{"compound": "tetragonal strontium calcium titanium oxide (Sr2CaTi3O9)", "space_group": "P4/mmm, No. 123", "system": "(110) surface plane", "method": "DFT-r2SCAN", "surface energy [J/m²]": 1.15}
{"compound": "tetragonal iron rhodium silicide (Fe3Rh4Si)", "space_group": "I4/mmm, No. 139", "system": "(100) surface plane", "method": "DFT-r2SCAN", "surface energy [J/m²]": 2.14}
{"compound": "orthorhombic Ac1 S1 Te2 (010)", "space_group": "Cmcm, No. 63", "method": "DFT-r2SCAN", "surface energy [J/m²]": 0.05}
{"compound": "orthorhombic hafnium zirconium nitride (Hf2ZrN4)", "space_group": "Pnma, No. 62", "system": "(302) surface plane", "method": "DFT-r2SCAN", "surface energy [J/m²]": 1.90}
{"compound": "BaZn11", "space_group": "I41/amd", "system": "(111) surface", "method": "DFT-r2SCAN", "surface energy [J/m²]": 1.08}
{"compound": "tetragonal niobium boride (Nb2B)", "space_group": "I4/mcm, No. 140", "system": "(321) surface plane", "method": "DFT-r2SCAN", "surface energy [J/m²]": 3.01}
{"compound": "PtCu6", "space_group": "R-3m", "system": "(11-20) surface", "method": "DFT-r2SCAN", "surface energy [J/m²]": 1.61}
{"compound": "orthorhombic scandium telluride (Sc5Te2)", "space_group": "Cmcm, No. 63", "system": "(151) surface plane", "method": "DFT-r2SCAN", "surface energy [J/m²]": 0.90}
{"compound": "monoclinic Cd1 O6 Pb2 Te1 (100)", "space_group": "C2/c, No. 15", "method": "r2SCAN+rVV10", "surface energy [J/m²]": 0.88}
{"compound": "triclinic nickel palladium silicide (Ni7PdSi8)", "space_group": "P-1, No. 2", "system": "(20-1) surface plane, non-spin-polarized", "method": "DFT-PBEsol", "surface energy [J/m²]": 1.93}
{"compound": "orthorhombic hafnium gallium nitride (Hf3GaN)", "space_group": "Cmcm, No. 63", "system": "(001) surface plane", "method": "DFT-r2SCAN", "surface energy [J/m²]": 2.23}
{"compound": "cubic O1 S3 Zn4 (331)", "space_group": "P-43m, No. 215", "method": "r2SCAN+rVV10", "remark": "may be polar", "surface energy [J/m²]": 0.85}
{"compound": "tetragonal zirconium rhodium silicide (ZrRh2Si2)", "space_group": "I4/mmm, No. 139", "system": "(104) surface plane", "method": "DFT-r2SCAN", "surface energy [J/m²]": 1.96}
{"compound": "monoclinic CdC6O4N2H2 (10-2)", "space_group": "P21/c, No. 14", "method": "r2SCAN+rVV10", "surface energy [J/m²]": 0.48}
{"compound": "tetragonal Ba1 Cl2 F2 Sn1 (110)", "space_group": "P4mm, No. 99", "method": "DFT-r2SCAN", "surface energy [J/m²]": 0.21}
{"compound": "perovskite-type LuRh3B (111)", "method": "DFT-PBEsol", "surface energy [J/m²]": 2.44}